Computed values

Formula	Symmetry	Case	Theory	Remark	Result
monoclinic hafnia	P2$_1$/c, #14	H–Zr defect pair (H$_{i}$–Zr$_{Hf}$), charge +1, atom: O with 1 H at 0.98 Å, 2 Hf at 2.18 to 2.19 Å and 1 Zr at 2.30 Å, 1.0 Å from the defect	r²SCAN	-	Bader charge of O (ground state) -1.34 e; change in the Bader charge of O (from the perfect crystal) -0.05 e
alpha-quartz silica	-	interstitial C atom (C$_{i}$), charge +2, atom: O with 1 C at 1.28 Å and 1 Si at 1.73 Å, 1.3 Å from the defect	r²SCAN	metastable, as the same atoms form a lower defect	Bader charge of O (ground state) -1.33 e; change in the Bader charge of O (from the perfect crystal) 0.29 e
α-aluminum oxide	-	O–Ga defect pair (O$_{i}$–Ga$_{Al}$), in the q = 0 charge state	r²SCAN	-	Bader charge of O (one atom 2.6 Å from the defect's centre) -1.57 e; Bader charge of Al (one atom 2.8 Å from the defect's centre) 2.52 e; Bader charge of O (one atom 2.9 Å from the defect's centre) -1.68 e; Bader charge of O (mean over 2 atoms 3.0 Å from the defect's centre, the lower in value of 2 sorts there) -1.67 e; Bader charge of O (one atom 3.0 Å from the defect's centre, the higher in value of 2 sorts there) -1.57 e; Bader charge of O (one atom 3.1 Å from the defect's centre) -1.68 e
InGaZnO$_4$ (IGZO)	P2/m, #10	Hf at the In position (Hf$_{In}$), q = +1 defect on the In lattice site with d(In–O) = 2.17–2.23 Å (×6), Ga/Zn row-ordered model	r²SCAN	-	Bader charge of O (mean over 3 atoms 2.1 Å from the defect's centre) -1.31 e; Bader charge of O (mean over 2 atoms 2.2 Å from the defect's centre) -1.31 e; Bader charge of O (mean over 2 atoms 2.3 Å from the defect's centre) -1.32 e; Bader charge of Zn (mean over 2 atoms 3.3 Å from the defect's centre) 1.34 e; Bader charge of Ga (one atom 3.3 Å from the defect's centre) 1.93 e; Bader charge of In (mean over 2 atoms 3.3 Å from the defect's centre) 1.94 e
TiAl (titanium aluminide)	P4/mmm, #123	O bound to the Al vacancy, 1 Al and 4 Ti around O, with one Ti hop giving V_Ti + Ti_Al	r²SCAN	run without spin, though r2SCAN would give the crystal moments	Bader charge of O -1.56 e; Bader volume of O 12.0 Å³
cubic scandia	-	Al at the Sc position (Al$_{Sc}$), charge 0, on the Sc site with 6 O at 2.12 Å, atom: O with 1 Al at 1.97 Å and 3 Sc at 2.10 to 2.16 Å, 2.0 Å from the defect	r²SCAN	-	Bader charge of O (ground state) -1.46 e; change in the Bader charge of O (from the perfect crystal) -0.08 e
HfZrO4	Pc	Sr on Hf's site, polar orthorhombic phase, Hf and Zr in alternate (001) planes, charge -2, atom: O with 1 Zr at 1.99 Å, 1 Hf at 2.01 Å and 1 Sr at 2.26 Å, 2.3 Å from the defect	r²SCAN	-	Bader charge of O (ground state) -1.31 e; change in the Bader charge of O (from the perfect crystal) 0.01 e
amorphous HfO$_2$ sandwiched between TiN(001) electrodes with 5.2 additional O atoms/nm²	-	O atom (bonded to 1 Al at 1.77 Å and 2 Hf at 2.12 to 2.16 Å; bonded to the added Al; 2.1 Å into the amorphous HfO2 from the electrode's outer plane) at Al on Ti's site (0.9 Å outside the electrode's outer plane) in a stack	r²SCAN	one small model of the interface; the stack has a lower, rebuilt form; includes a wider rearrangement of the stack; atoms move off their sites	Bader charge of O (ground state) -1.49 e; gain of electrons on the atom with a core hole (in the bands within about 1 eV of the Fermi level) 0.00